Computed values

PBE gives neodymium tantalate (Cmcm) a B$_{0}$ of 142 GPa. r2SCAN+rVV10 predicts that CsBiHgTe$_{3}$ (Cmcm) has a B$_{0}$ of 22 GPa. r2SCAN+rVV10 gives CsAuCd$_{2}$P$_{2}$ (C2/m) a B$_{0}$ of 34 GPa. r2SCAN+U gives GdCrO4 (I41/amd) a B$_{0}$ of 133 GPa. r2SCAN gives FeNi$_{3}$Al$_{2}$ (P$\bar{3}$m1) a B$_{0}$ of 180 GPa. r2SCAN+rVV10 gives HgCdTe2 (P212121) a B$_{0}$ of 22 GPa. r2SCAN gives CaMnCo$_{3}$B$_{4}$ (P$\bar{1}$) a B$_{0}$ of 186 GPa. r2SCAN+rVV10 predicts that TlBaCl5 (C2/c) has a B$_{0}$ of 26 GPa. PBE predicts that rocksalt hafnium nitride (Fm$\bar{3}$m) has a B$_{0}$ of 265 GPa. Experiment gives HfN (Fm-3m) a bulk modulus of 260 GPa. r2SCAN predicts that LaB$_{9}$ (P$\bar{3}$m1) has a B$_{0}$ of 162 GPa. r2SCAN predicts that Li$_{3}$Hf$_{4}$As$_{5}$ (P$\bar{3}$m1) has a B$_{0}$ of 101 GPa. r2SCAN gives LaEuAlO4 (I4mm) a B$_{0}$ of 165 GPa. r2SCAN+rVV10 gives CaCuBi (P6$_{3}$mc) a B$_{0}$ of 37 GPa. r2SCAN predicts that Gd$_{6}$AuBi$_{2}$ (P$\bar{6}$2m) has a B$_{0}$ of 60 GPa. PBE gives LaB4 (P4/mbm) a B$_{0}$ of 170 GPa. r2SCAN gives NaBa$_{4}$CuO$_{4}$(CO$_{3}$)$_{2}$ (I$\bar{4}$2m) a B$_{0}$ of 77 GPa. r2SCAN predicts that Lu$_{3}$Pt$_{2}$CuIn$_{3}$ (P$\bar{6}$2m) has a B$_{0}$ of 108 GPa. r2SCAN+rVV10 gives BiScSe$_{3}$ (P2$_{1}$/m) (no spin) a B$_{0}$ of 34 GPa. r2SCAN predicts that K$_{2}$MgSnO$_{4}$ (I$\bar{4}$) has a B$_{0}$ of 51 GPa. r2SCAN predicts that LaFe$_{2}$Si$_{3}$ (Cmcm) has a B$_{0}$ of 125 GPa. r2SCAN+rVV10 predicts that RbAlTi$_{2}$O$_{6}$ (C2/m) has a B$_{0}$ of 72 GPa. PBE gives LaRhIn$_{2}$ (Cmcm) a B$_{0}$ of 76 GPa. r2SCAN gives Mg$_{2}$ScO$_{2}$(BO$_{3}$) (Cm) a B$_{0}$ of 155 GPa. r2SCAN+rVV10 predicts that Tl$_{2}$Ag$_{2}$SnTe$_{4}$ (P2/c) has a B$_{0}$ of 28 GPa. r2SCAN gives CoBe3 (P3m1) a B$_{0}$ of 155 GPa. r2SCAN+rVV10 predicts that Ag$_{2}$HgSnS$_{4}$ (I$\bar{4}$) has a B$_{0}$ of 60 GPa. PBE predicts that B4ErIr4 (P42/nmc, no. 137) has a B$_{0}$ of 262 GPa. r2SCAN gives ReIr3 (R-3) a B$_{0}$ of 390 GPa. r2SCAN predicts that LiScIr$_{2}$H$_{6}$ (Fm$\bar{3}$m) has a B$_{0}$ of 145 GPa. r2SCAN gives Tc$_{2}$OsC (P3m1) a B$_{0}$ of 382 GPa. r2SCAN predicts that V$_{7}$O$_{3}$ (C2/m) has a B$_{0}$ of 177 GPa. r2SCAN gives cobalt oxyhydroxide (R$\bar{3}$m) a B$_{0}$ of 236 GPa.